Calculated properties

| Formula | Space group | Case | Functional | Remark | Result |
|---|---|---|---|---|---|
| AlB2-type tantalum diboride | - | +1.5% biaxial strain parallel to (10-10) | DFT-PBEsol | - | density of states within about 0.2 eV of the Fermi level 0.345 states/eV per atom; mean Fermi velocity 8.558 10⁵ m/s; energy relative to the unstrained cell 7.989 meV/atom; mean in-plane stress, positive in tension 9.294 GPa |
| IrPtNi2Al4 | I4mm | - | HSE12s+SOC | - | density of states within about 0.2 eV of the Fermi level 0.303 states/eV per atom |
| Fe3 Mn2 Ni3 Pd2 | P4/mmm, #123 | cell parameters taken from Mn2Fe3Co2Ni3 | HISS | - | density of states within about 0.2 eV of the Fermi level 0.286 states/eV per atom; spin polarisation near the Fermi level -36.14 %; largest spin moment on one atom 3.881 μB |
| Ca2Pd3AgSn4 | P-4m2 | on the lattice of Ca2Pd3AgGa4 | LAK | doubtful: the k-mesh, or the interpolation on it, may be too coarse | density of states within about 0.2 eV of the Fermi level 0.389 states/eV per atom |
| C1 Ge1 Pb2 | R3m, #160 | +1.5% axial strain in the [0001] direction | DFT-r2SCAN | - | density of states within about 0.2 eV of the Fermi level 0.241 states/eV per atom; mean Fermi velocity 5.798 10⁵ m/s; energy relative to the unstrained cell 1.580 meV/atom; uniaxial stress, positive in tension 1.390 GPa |
| TiZrVTe6 | Cm | +0.8% biaxial strain in the (001) plane | DFT-r2SCAN | - | density of states within about 0.2 eV of the Fermi level 0.365 states/eV per atom; spin polarisation near the Fermi level 42.43 %; largest spin moment on one atom 1.900 μB |
| NpCo2Ge2 | I4/mmm | - | DFT-HSE06 | doubtful: the cells may be in different spin or electronic states, so their differences needn't come from the stated change | density of states within about 0.2 eV of the Fermi level 0.353 states/eV per atom |
| Ni2Se | Cmcm | -2% uniaxial strain along [001] | DFT (LDA) | - | density of states within about 0.2 eV of the Fermi level 1.109 states/eV per atom |
| C2 Ta1 V2 | R-3m, #166 | +0.8% biaxial strain parallel to (11-20) | BEEF-vdW | - | density of states within about 0.2 eV of the Fermi level 0.558 states/eV per atom |
| As2 Ca1 Pd2 Sc1 | P-3m1, #164 | cell parameters taken from CaLaPd2As2 | PBEsol+SOC | - | density of states within about 0.2 eV of the Fermi level 0.561 states/eV per atom |
| Ag1 Co3 Ru1 | R3m, #160 | - | DFT-r2SCAN | - | density of states within about 0.2 eV of the Fermi level 0.823 states/eV per atom; spin polarisation near the Fermi level -34.95 %; largest spin moment on one atom 1.961 μB |
| RhPt4Ag3 | P3m1 | - | MS-B86bl | - | density of states within about 0.2 eV of the Fermi level 1.089 states/eV per atom; spin polarisation near the Fermi level -0.29 %; largest spin moment on one atom 0.526 μB |
| B1 indium phosphide | - | +2.4% axial strain in the [110] direction | DFT-HSE06 | - | density of states within about 0.2 eV of the Fermi level 0.415 states/eV per atom; mean Fermi velocity 8.173 10⁵ m/s; uniaxial stress, positive in tension 1.833 GPa |
| Ge2SSe3 | - | sheet | DFT (LDA) | - | density of states within about 0.2 eV of the Fermi level 0.279 states/eV per atom |
| bcc silver | - | 2 GPa | DFT-HSE06 | - | density of states within about 0.2 eV of the Fermi level 0.249 states/eV per atom; mean Fermi velocity 15.82 10⁵ m/s; elastic constant C11 90.71 GPa; elastic constant C12 96.03 GPa; elastic constant C44 61.71 GPa |
| CePt | Pm-3m | - | DFT-PBEsol | - | density of states within about 0.2 eV of the Fermi level 3.057 states/eV per atom; mean Fermi velocity 1.833 10⁵ m/s; spin polarisation near the Fermi level 56.24 %; shear modulus (Hill average) 13.03 GPa; Young's modulus (Hill average) 37.61 GPa; largest spin moment on one atom 0.654 μB |